First-principles data

AlSn2F7 in C2/m, No. 12 was studied in r²SCAN, where its V/N equals 15.6 Å3/atom.
Within r2SCAN+rVV10, Tl2CdSiS4 in I-42m, No. 121 is found to have a compression modulus of 37 GPa.
The (100) surface of LiSrAgSiS4 in I-4 was studied in r2SCAN+rVV10, where its surface energy equals 0.55 J/m2.
CaZn2Si4As6 in P3, No. 143 was studied in r²SCAN, where its computed bandgap equals 0.97 eV.